Computed values

compound; symmetry; system; theory; remark; result
Nb2CuSi2; No. 12; -; r2SCAN; -; "shear modulus 100 GPa; Young's modulus 258 GPa"
PrZnGe; P63/mmc; -; r2SCAN; 4f moments left out; net moment 0.00 μB/atom
Mg2VO4; I41/amd; neutral V vacancy, V-rich; r2SCAN+U; -; defect formation energy 6.91 eV
Na2BaMnV2O8; P-3; neutral O vacancy; r2SCAN+U; -; change of the net moment by a vacancy 0.00 μB
Hf2Sb2H; No. 12; (20-1) facet; r2SCAN; -; surface energy 0.76 J/m2
Ag2AuBr6; No. 14; -; r2SCAN+rVV10; -; "shear modulus 7 GPa; Young's modulus 19 GPa"
Ba4Bi3; I-43d; (100) surface; r2SCAN; -; surface energy 0.39 J/m2
Ba2VO4; No. 14; -; r2SCAN; -; "elongation of the equilibrium shape 1.14; flatness of the equilibrium shape 1.06; share of the equilibrium shape on its main form of face 28 %; mean surface energy of the equilibrium shape 0.65 J/m²; formation energy of a 5 nm particle -2.901 eV per atom; sphericity of the equilibrium shape 0.937"
Ni2ZrGe; No. 14; -; r2SCAN; -; calculated band gap 0.00 eV
Mg3MoN4; No. 31; -; r2SCAN; -; calculated least direct gap 3.52 eV
orthorhombic CaTiO3; Pnma; -; r2SCAN; -; "elongation of the equilibrium shape 1; flatness of the equilibrium shape 1; share of the equilibrium shape on its main form of face 46 %; mean surface energy of the equilibrium shape 1.18 J/m²; formation energy of a 5 nm particle -3.342 eV per atom; sphericity of the equilibrium shape 0.939"
Fe5SiB2; No. 140; interstitial phosphorus atom; r2SCAN; with one B atom pushed out of its site, with the framework broken; binding energy of one added P atom -2.40 eV
9R-barium ruthenate; No. 166; (10-10) facet; r2SCAN; -; surface energy 0.98 J/m2
LiPrP; No. 129; -; r2SCAN+rVV10; -; energy of formation -1.17 eV/atom
Mg4Ag3Tl; No. 123; (001) facet; r2SCAN; -; work function 4.02 eV
Hf4AlC3; No. 194; -; r2SCAN; -; "density 11.07 g/cm³; energy above competing phases 0 meV/atom; cohesive energy 7.43 eV/atom; states at Fermi level 0.16 per eV per atom"
LiIn5S8; No. 216; -; r2SCAN+rVV10; -; net moment 0.00 μB/atom
MnGa2; P4/mmm; -; r2SCAN+rVV10; -; "largest atomic moment 2.47 μB; magnetisation 0.00 T; size of the spin polarisation at Fermi level 0.00 %; lead of parallel spins over the best other order -29 meV per magnetic atom"
wolframite-type MgWO4; P2/c; -; r2SCAN; -; "depth of the self-trapped electron's level 1.25 eV; electron self-trapping energy 0.39 eV"
YWO4; No. 65; -; r2SCAN+U; -; "shear modulus 82 GPa; Young's modulus 216 GPa"
PZT 20/80 (Pb5ZrTi4O15); No. 35; neutral oxygen-site vacancy; r2SCAN+U; -; change of the net moment by a vacancy 0.00 μB
Pt2ZnAl; No. 123; (102) facet; RPBE; on (102), next to Pt; "barrier to splitting gaseous H2 in RPBE 0.51 eV; transition-state energy for splitting H2 in RPBE 0.51 eV; energy of H2's fragments side by side in RPBE -0.17 eV"
AgZnGaSe3; No. 122; -; a learned potential, harmonic, on a structure that the potential relaxed and DFT didn't; -; "lowest optical phonon at Γ (negative if imaginary) by a learned potential 26 cm⁻¹; highest phonon at Γ without the LO shift by a learned potential 275 cm⁻¹; lowest phonon among the waves that double the cell (negative if imaginary) by a learned potential 20 cm⁻¹; most imaginary phonon (negative, or 0 if there is none) by a learned potential 0 cm⁻¹; top of the phonon spectrum by a learned potential 279 cm⁻¹; mean phonon frequency by a learned potential 150 cm⁻¹"
In5Se; No. 12; (20-1) facet; r2SCAN; -; adsorption energy of whole H2O in r2SCAN -0.34 eV